crystal & space group & functional & remark & heat of formation [eV atom⁻¹] \\
\hline
CdGa2As2 & Cmmm & PET-OMAD-S (machine-learned potential) & - & 0.1 \\
TaRuRhCo & Pmmm & PET-OMat-S (machine-learned potential) & - & -0.3 \\
TlGaSeTe & P3m1 & DFT-LDA & doubtful: it includes the strain energy of another functional's geometry & -0.2 \\
Ba2InPO6 & P4/mmm & r²SCAN & - & -2.3 \\
CdSnSeTe & R3m & SevenNet-l3i5 (machine-learned potential) & - & -0.4 \\
La2BiAlO6 & C2/m & DFT-LDA & - & -3.1 \\
Ru8CuAl7 & I4/mmm & BLYP & doubtful: it includes the strain energy of another functional's geometry & -0.5 \\
AuSrH3 & Pm-3m & GGA-PBEsol & - & -0.4 \\